Calculated properties

compound, symmetry, case, method, result
H4 Pt1 Sr2, I4/mmm, "Ag incorporated on the Pt sublattice, 1-in-5 replacement", r2SCAN+rVV10, substitutional energy 1.72 eV
Ca1 Fe2 Si2, I4/mmm, "neutral vacancy on the Fe sublattice, 25 atoms/cell", r2SCAN meta-GGA, average outward displacement of the defect's nearest neighbors -0.087 Å; maximum host-atom displacement Δr_max 0.131 Å
Al1 Si2 Ta5, Fmmm, "In incorporated on the Al sublattice, 1-in-4 replacement", r2SCAN+SOC, mean density of states in a window of roughly ±0.4 eV centred on E_F 0.240 states/eV per atom
Al1 Ge2 Mg1 Y1, P3m1, "(11-20) surface plane, 6.4 Å slab", DFT (PBEsol), mean density of states in a window of roughly ±0.2 eV centred on E_F 0.391 states/eV per atom